Simulation summary

We ran PBE on Fe₂Co₃Ni₃ (space group P4mm, #99) (ε_[001] = +1%, uniaxial) and found that its magnetic moment is 1.50 μB per atom. We ran PBE on Hg₂ZnTe₃ (space group C2, #5) (ε_[100] = +0.5%, uniaxial) and found that its longest distance from Te to its first shell of neighbours is 2.769 Å and its mean transverse strain is -0.279 %.